Simulation summary

| crystal | case | functional | remark | result |
|---|---|---|---|---|
| underdense amorphous InGaZnO4 of density 4.75 g/cm³ | In atom (neighbours O at 2.04, 2.16, 2.16 and 2.24 Å; H at 1.82 Å; nearest metal In at 3.04 Å; 1.66 Å from the defect) at an O vacancy holding one H (charge +1; as H on metal; the missing O was bonded to 2 In and 1 Zn; nearest metals In at 1.7 Å, In at 2.4 Å, Ga at 3.1 Å, Zn at 3.3 Å and In at 3.6 Å) | LAK ΔSCF on r2SCAN geometries | not checked against measurements; a learned potential made the glass; without the cell's charged background, about 0.2 eV higher per unit of positive charge | In 3d XPS binding energy shift vs. the mean over In atoms in the defect-free film 0.17 eV |
| amorphous In-Ga-Zn oxide (In:Ga:Zn = 1:3:6) | In atom (neighbours O at 2.03, 2.14, 2.34 and 2.59 Å; H at 1.73 Å; nearest metal Zn at 3.16 Å; 1.73 Å from the defect) at an O vacancy holding one H (charge -1; as H on metal; the missing O was bonded to 1 In and 2 Zn; nearest metals Zn at 1.8 Å, In at 2.1 Å, Zn at 2.8 Å, Zn at 2.8 Å and Zn at 3.0 Å) | LAK ΔSCF on r2SCAN geometries | not checked against measurements; a learned potential made the glass; it may ionize in a larger cell; metals trap two of the electrons, and in HSE06 such forms are almost never as stable as charge +1; without the cell's charged background, about 0.2 eV higher per unit of positive charge | In 3d XPS binding energy shift vs. the mean over In atoms in the defect-free film 0.05 eV |
| amorphous In-Zn-O with In:Zn = 2:1 | In atom (neighbours O at 2.08, 2.15, 2.18, 2.22, 2.29 and 2.34 Å; nearest metal In at 3.23 Å; 3.3 Å from the defect) at an O vacancy (charge +2; the missing O was bonded to 3 In and 1 Zn; nearest metals Zn at 1.9 Å, In at 2.1 Å, In at 2.4 Å, In at 2.9 Å and In at 3.3 Å) | LAK ΔSCF on r2SCAN geometries | not checked against measurements; a learned potential made the glass; includes a lasting rearrangement of the glass; without the cell's charged background, about 0.2 eV higher per unit of positive charge | In 3d XPS binding energy shift vs. the mean over In atoms in the defect-free film 0.42 eV |
| amorphous In-Ga-O with In:Ga = 1:1 | In atom (with a share of the trapped electrons; neighbours O at 2.17, 2.21, 2.23 and 2.29 Å; nearest metal In at 2.87 Å; 1.83 Å from the defect) at an O vacancy (charge 0; the missing O was bonded to 2 In and 1 Ga; nearest metals In at 1.6 Å, In at 1.8 Å, Ga at 2.2 Å, Ga at 3.6 Å and Ga at 3.7 Å) | r2SCAN ΔSCF | not checked against measurements; a learned potential made the glass | In 3d XPS binding energy shift vs. the mean over In atoms in the defect-free film -0.38 eV |
| amorphous In-Ga-Zn oxide (In:Ga:Zn = 2:2:1) | In atom (neighbours O at 2.11, 2.13, 2.14, 2.17 and 2.30 Å; nearest metal Ga at 3.04 Å), defect-free, quenched sample 8 | LAK ΔSCF on r2SCAN geometries | not checked against measurements; a learned potential made the glass | In 3d XPS binding energy shift vs. the mean over In atoms in the defect-free film 0.51 eV |
| InP | As_In, charge 0, atom: In with 4 P at 2.55 to 2.57 Å, 4.2 Å from the defect | r2SCAN ΔSCF | such values missed their lab check, which had only other elements; one k-point can split like atoms by about 0.3 eV | ΔEB(In 3d) relative to the perfect crystal 0.02 eV; initial-state term of ΔEB(In 3d) (defective minus perfect crystal) 0.04 eV; final-state relaxation contribution to the In 3d BE shift from the perfect-lattice value -0.02 eV |
| a-InGaZnO (In:Ga:Zn = 1:1:2) | In atom (with a share of the trapped electrons; neighbours O at 2.12, 2.35 and 2.44 Å; nearest metal Zn at 2.85 Å; 2.89 Å from the defect) at interstitial H (charge -1; as a hydroxyl; nearest metals Zn at 2.3 Å, Zn at 2.5 Å, Zn at 2.6 Å, In at 2.9 Å and Zn at 2.9 Å) | r2SCAN ΔSCF | not checked against measurements; a learned potential made the glass; it may ionize in a larger cell; metals trap two of the electrons, and in HSE06 such forms are almost never as stable as charge +1; includes a lasting rearrangement of the glass; without the cell's charged background, about 0.2 eV higher per unit of positive charge | In 3d XPS binding energy shift vs. the mean over In atoms in the defect-free film -0.59 eV |
| a-InGaZnO (In:Ga:Zn = 3:1:1) | In atom (neighbours O at 2.07, 2.14, 2.15, 2.29 and 2.38 Å; H at 1.89 Å; nearest metal Zn at 2.93 Å; 1.89 Å from the defect) at interstitial H (charge -1; as H on metal; nearest metals In at 1.9 Å, In at 2.0 Å, In at 2.7 Å, Zn at 2.9 Å and In at 3.2 Å) | r2SCAN ΔSCF | not checked against measurements; a learned potential made the glass; usually not the lowest form at this charge; includes a lasting rearrangement of the glass; without the cell's charged background, about 0.2 eV higher per unit of positive charge | In 3d XPS binding energy shift vs. the mean over In atoms in the defect-free film -0.12 eV |
| a-InGaZnO (In:Ga:Zn = 2:1:1) | In atom (neighbours O at 2.08, 2.11, 2.11, 2.14 and 2.34 Å; nearest metal In at 3.30 Å; 2.76 Å from the defect) at interstitial H (charge +1; as a hydroxyl; nearest metals Ga at 2.4 Å, In at 2.7 Å, In at 2.8 Å, Ga at 2.9 Å and Zn at 3.0 Å) | HSE06 ΔSCF on r2SCAN geometries | not checked against measurements; a learned potential made the glass; without the cell's charged background, about 0.2 eV higher per unit of positive charge | In 3d XPS binding energy shift vs. the mean over In atoms in the defect-free film 0.01 eV |
| amorphous In-Ga-O with In:Ga = 3:1 | metal with a share of the trapped electrons at interstitial H (charge -1; with two electrons trapped on metals) | LAK ΔSCF on r2SCAN geometries | not checked against measurements; a learned potential made the glass; without the cell's charged background, about 0.2 eV higher per unit of positive charge; most sites may ionize in a larger cell; some sites aren't minima in HSE06; some sites include a lasting rearrangement of the glass; most sites are probably less stable than at charge +1 | In 3d BE shift vs. the defect-free film's In mean (average of 25 In sites) -0.51 eV; lowest In 3d chemical shift from the mean indium binding energy in the defect-free film (25 sites where the atom is indium) -1.01 eV; XPS binding-energy shift of In 3d from the indium average in the defect-free film (highest value among 25 sites where the probed atom is In) -0.08 eV; site-averaged In 3d CLS in 3-fold oxygen coordination (5 sites, site BE minus mean In BE in the defect-free film) -0.50 eV; site-averaged In 3d CLS in 4-fold oxygen coordination (13 sites, site BE minus mean In BE in the defect-free film) -0.45 eV; site-averaged In 3d CLS in 5-fold oxygen coordination (7 sites, site BE minus mean In BE in the defect-free film) -0.63 eV |
| amorphous In2O3 | In atom (neighbours O at 2.02, 2.08, 2.12, 2.20 and 2.24 Å; nearest metal In at 3.22 Å; 2.21 Å from the defect) at an O vacancy (charge +2; the missing O was bonded to 3 In; nearest metals In at 2.2 Å, In at 2.4 Å, In at 2.6 Å, In at 3.2 Å and In at 3.6 Å) | LAK ΔSCF on r2SCAN geometries | not checked against measurements; a learned potential made the glass; without the cell's charged background, about 0.2 eV higher per unit of positive charge | In 3d XPS binding energy shift vs. the mean over In atoms in the defect-free film 0.18 eV |
| amorphous In-Zn oxide (In:Zn = 5:1) | In atom (neighbours O at 2.09, 2.13, 2.18, 2.25 and 2.32 Å; nearest metal Zn at 3.34 Å; 2.73 Å from the defect) at an O vacancy (charge +2; the missing O was bonded to 4 In and 1 Zn; nearest metals Zn at 2.2 Å, In at 2.5 Å, In at 2.6 Å, In at 2.7 Å and In at 2.8 Å) | LAK ΔSCF on r2SCAN geometries | not checked against measurements; a learned potential made the glass; without the cell's charged background, about 0.2 eV higher per unit of positive charge | In 3d XPS binding energy shift vs. the mean over In atoms in the defect-free film 0.47 eV |